Computed values

Calculations on Li<sub>8</sub>BC<sub>7</sub> [C2/m] (distant pair) with DFT-PBEsol yield a calculated width of the largest electronic gap close to E<sub>F</sub> of 1.536 eV and a calculated E<sub>gap</sub> (HOMO-LUMO) of 0.428 eV.
Calculations on a MgV<sub>2</sub>O<sub>6</sub>(110) slab [C2/m] (12.7 Å thick film) with DFT (r2SCAN) yield a conduction band minimum below the vacuum level of 4.8 eV.